Simulation summary

GGA-PBEsol run on Hf2CN (P4/nmm) finished: E_f = -1.49 eV atom⁻¹
DFT-LDA run on MgSc2In (Fm-3m) finished: E_f = -0.36 eV atom⁻¹
SevenNet-l3i5 (machine-learned potential) run on Sc2CuAgS4 (I-42m) finished: E_f = -1.10 eV atom⁻¹
OFR2 run on ScPt3Al2 (P4/mmm) finished: E_f = -1.07 eV atom⁻¹
GGA-PBEsol run on RhRbSe2 (R3m) finished: E_f = -0.71 eV atom⁻¹
DFT-LDA run on MgSiSb2 (I-42d) finished: E_f = -0.01 eV atom⁻¹
r2SCAN meta-GGA run on Al2Ga2N3As (Cmm2) finished: E_f = -0.67 eV atom⁻¹
PET-OMat-S (machine-learned potential) run on Sn2Al3RhSc3 (P-62m) finished: E_f = -0.71 eV atom⁻¹
HSE06 hybrid DFT run on SnPbMg2S4 (Pmm2) finished: E_f = -0.96 eV atom⁻¹
HSE06 hybrid DFT run on ilmenite-type ZnSiO3 (R-3) finished: E_f = -2.26 eV atom⁻¹ [measured: ZnSiO3 (orthorhombic, Pbca): formation enthalpy = -1232 kJ/mol]
AM05 run on Sn3Si4C3 (Cm) finished: E_f = 0.36 eV atom⁻¹
GGA-PBEsol run on BiNa5F8 (C2/m) (remark: doubtful: it relaxed to a cell whose proportions differ from the given one's by over 8%) finished: E_f = -2.60 eV atom⁻¹
MS-PBEl run on SrCaSb (I4/mmm) finished: E_f = -0.80 eV atom⁻¹
PET-OMat-S (machine-learned potential) run on Sn3TiC4 (R3m) finished: E_f = 0.55 eV atom⁻¹
GGA-PBEsol run on ZnBaGe (P63/mmc) finished: E_f = -0.51 eV atom⁻¹
r2SCAN+D3(BJ) run on Mg2CsKAs2 (P4mm) (remark: doubtful: it includes the strain energy of another functional's geometry) finished: E_f = -0.84 eV atom⁻¹
DFT-LDA run on Cu3NiSc4 (P4/mmm) finished: E_f = -0.32 eV atom⁻¹
HSE06 hybrid DFT run on ZnBa2 (I4/mmm) (remark: doubtful: it includes the strain energy of another functional's geometry) finished: E_f = -0.13 eV atom⁻¹
HSE06 hybrid DFT run on Zn4WHf (F-43m) finished: E_f = -0.04 eV atom⁻¹
GGA-PBEsol run on SnGaAgSe4 (I-4) finished: E_f = -0.37 eV atom⁻¹
optB86b-vdW run on ScGeO (P4/nmm) finished: E_f = -2.09 eV atom⁻¹
HSE06 hybrid DFT run on pyrite-type GeO2 finished: E_f = -1.45 eV atom⁻¹ [measured: GeO2 (phase not stated): formation enthalpy = -131.7 kcal/mol (298 K)]
PET-OMat-S (machine-learned potential) run on ZnRu2La2 (Immm) finished: E_f = -0.23 eV atom⁻¹
LDA+SOC run on FrNbN2 (Fd-3m) finished: E_f = -0.98 eV atom⁻¹